First-principles data

- Sb4 Sr3 Zn2 (space group C2/m, #12), element: Sb: DFT (r2SCAN) range of the isomer shifts of ¹²¹Sb's sites 0.38 mm/s, quadrupole coupling of ¹²¹Sb 16.65 mm/s